Calculated properties

rev-vdW-DF2 gives an isolated Sn adatom on clean Ta-terminated θ-TaN(0001) a dTS(ad–Ta), shortest, lowest-barrier hop of 2.88 Å, a vertical distance above the clean surface's outermost atom at the saddle of the minimum-barrier hop of 2.42 Å, a Bader charge at the transition state of the lowest-barrier hop of -0.07 e and an absolute value of the Hirshfeld-projected spin moment on the adatom, easiest-hop TS of 0.00 μ_B.

PBEsol predicts that a single ruthenium adatom on Ta(110) whose surface layer is a quarter Cr (remark: the added element's arrangement is assumed) has a dTS(ad–Ta), shortest, lowest-barrier hop of 2.34 Å, a vertical distance above the clean surface's outermost atom at the saddle of the minimum-barrier hop of 1.77 Å, a Bader charge at the transition state of the lowest-barrier hop of -0.75 e and an absolute value of the Hirshfeld-projected spin moment on the adatom, easiest-hop TS of 0.01 μ_B.